r²SCAN + Boltzmann transport with a constant relaxation time run on antiperovskite CLa3Pb, structure optimized with r2SCAN (remark: this method missed its lab check on Hall coefficients for a constant mean free path) finished: normal Hall coefficient at 295 K (low field, negative for n-type conduction) = -7.51 ×10⁻¹⁰ m³/C
PBEsol ΔSCF on r²SCAN geometries run on bixbyite In2O3 (Ia-3), Na on In's site, charge 0, on the In site with 6 O at 2.13 to 2.23 Å, atom: In with 5 O at 2.08 to 2.21 Å, 3.4 Å from the defect (remark: such values missed their lab check, which had only other elements) finished: In 3d XPS chemical shift vs. the equivalent site in the defect-free crystal = 0.14 eV, In 3d core-level binding energy shift relative to the average over In sites in the perfect crystal = 0.15 eV
optB88-vdW//rev-vdW-DF2 run on the reaction HI* → H* + I* on Ru(0001) precovered with 5.9 I per nm², 1.02 nm² cell (remark: the same calculation in rev-vdW-DF2 missed its lab check on clean surfaces' barriers; any barrier to entering the layer is left out; the saddle is mainly another motion than the bond's breaking) finished: apparent activation barrier, referenced to the gas-phase reactant = -0.54 eV
r²SCAN + SOC run on BaIrP (P2_13), structure optimized with r2SCAN finished: resistivity–mean free path product, constant-λ approximation = 41.0 ×10⁻¹⁶ Ω m²
transition-state theory with Eckart tunneling on PW6B95-D3(BJ)//ωB97X-D3(BJ) run on gas-phase ligand exchange MoH2Cp2 + SiH2I2 → MoHCp2I + SiH3I (remark: not checked against measurements; part of the path wasn't followed, so the barrier may be higher) finished: log10 k at 100 °C (high-pressure limit, k in cm³ molecule⁻¹ s⁻¹) = -25.9, log10 k at 200 °C (high-pressure limit, k in cm³ molecule⁻¹ s⁻¹) = -23.7, log10 k at 300 °C (high-pressure limit, k in cm³ molecule⁻¹ s⁻¹) = -22.2, log10 k at 400 °C (high-pressure limit, k in cm³ molecule⁻¹ s⁻¹) = -21.1
r²SCAN+rVV10 run on atomic Cl on the mono-Br Si(100) 2×1 dimer surface, θ = 0.85 nm⁻² finished: surface preparation energy (distortion to the adsorption geometry) = 1.21 eV, interaction energy of adsorbate and substrate frozen in their adsorbed geometries = -2.61 eV, nonlocal correlation contribution to the adsorption energy (dispersion) = -0.21 eV, ΔZPE of adsorption = 0.04 eV, highest normal-mode wavenumber of the adsorbate in the harmonic approximation = 418 cm-1
PBEsol run on (100)-oriented TiO2/GeO2 superlattice in the rutile structure, alternating blocks of 1 and 3 cation layers, unstressed cell, P2/m, crystallographic axes of ideal rutile (remark: the same calculation in r2SCAN+rVV10 missed its lab check; undoped rutile TiO2 comes out much too soft) finished: soft-mode frequency ω_s in the a direction = 270 cm-1, soft TO mode frequency for E ∥ b = 245 cm-1, soft-mode frequency ω_s in the c direction = 91 cm-1, soft-mode fraction of the ionic dielectric constant along a = 0.54, fraction of the b-axis ionic permittivity due to the soft mode = 0.33, soft-mode fraction of the ionic dielectric constant along c = 0.76
HSE06 on r²SCAN geometries run on an extra Al atom in amorphous La2Si2O7, charge +3, Fermi level at mid-gap, mean over cells' lowest sites (remark: not checked against measurements; a learned potential made the glass) finished: solution energy relative to an isolated Al atom = -6.77 eV
r²SCAN+rVV10 run on amorphous SiO2 with 4.1 OH per nm², N atom (in C4H13N2Si; bonded to 2 C and Si) of the adsorbed product of the step O-H* + SiH(NMe2)3 → O-SiH(NMe2)2* + HNMe2, coverage 0.69 per nm² (remark: one small patch, and a learned potential made the glass; the surface is metastable, as it has a lower form; the product may have lower forms) finished: N-C bond distance = 1.45 Å, N-Si bond distance = 1.69 Å, vertical distance above the highest heavy atom of the adsorbate-free surface = 0.7 Å
r²SCAN+rVV10 run on monoclinic (P21/c) Hf0.5Zr0.5O2 with Te on 3.12% of the cation sites, stress-free, one quasi-random Zr16Hf15TeO64 cell (remark: not checked against measurements) finished: ε_∞ (mean) = 4.80
TASK on r²SCAN geometries run on heavily doped Si (Fd-3m) with Te substituting for 1.85% of the host atoms (9.2×10²⁰ cm⁻³), periodic dopants in the neutral charge state, lattice vectors of the r2SCAN-relaxed undoped host, spin-orbit effects omitted (remark: not checked against measurements) finished: number of delocalised electrons contributed per dopant = 2
HSE06 on r²SCAN geometries run on amorphous mixed oxide of indium, gallium and zinc in the atomic proportions 2:1:1, Ga atom (bonded to 4 O; 3.28 Å from the defect) at interstitial H (charge -1; as a hydroxyl; nearest metals In at 2.4 Å, In at 2.6 Å, Zn at 2.6 Å, In at 2.6 Å and In at 3.3 Å) (remark: such values missed their lab check; a learned potential made the glass; it may ionize in a larger cell; metals trap two of the electrons, and in HSE06 such forms are almost never as stable as charge +1) finished: ⁷¹Ga quadrupolar coupling constant C_Q = 12.8 MHz
transition-state theory on ωB97M-V//r²SCAN+rVV10 run on amorphous Al2O3 with 7.2×10¹⁴ OH/cm², MoO2Cl2 adsorbed on a full inhibitor layer of CF3C2H4SH (bound by CF3C2H4SH + OH* → C3H4SF3* + H2O; 2.7 per nm²), surface cell area 1.11 nm² (remark: not checked against measurements; one patch of a glass that a learned potential made; the slab has a lower form; with estimated vibrations) finished: k_B T² d ln k_des/dT for molecular desorption at 400 °C = 1.20 eV, log10 of the molecular desorption rate constant in s⁻¹ at 250 °C = 5.7, log10 of the molecular desorption rate constant in s⁻¹ at 400 °C = 8.3, log10 of the molecular desorption rate constant in s⁻¹ at 550 °C = 9.9
transition-state theory on HSE06-D3(BJ)//r²SCAN+rVV10 run on InF3(01-12) surface, ligand transfer F* + Si(CH3)4 → CH3* + SiF(CH3)3, which hands CH3 to a top In atom (originally bonded to 6 F), 1.17 nm² supercell (remark: r2SCAN+rVV10 missed its lab check on barriers; a lower path may exist) finished: log10 of the rate constant (s⁻¹) from the adsorbed state at 150 °C = 2.2, log10 of the rate constant (s⁻¹) from the adsorbed state at 250 °C = 4.2, log10 of the rate constant (s⁻¹) from the adsorbed state at 350 °C = 5.5
HSE06 run on GeMgNi (Pnma) (remark: not checked against measurements) finished: combined area of the spin-up and spin-down Fermi surfaces = 21.5 Å⁻², average Fermi velocity = 7.76 ×10⁵ m/s, DOS at E_F = 0.297 states/(eV atom)
a collision-limit estimate on ωB97M(2)//PBE0-D3(BJ) run on the gas-phase reaction ZrF(OMe)3 → Zr(OMe)3 + F (remark: not checked against measurements) finished: log10 of the upper limit to the high-pressure-limit rate constant (s⁻¹) at 200 °C = -52.9, log10 of the upper limit to the high-pressure-limit rate constant (s⁻¹) at 300 °C = -40.5, log10 of the upper limit to the high-pressure-limit rate constant (s⁻¹) at 400 °C = -31.8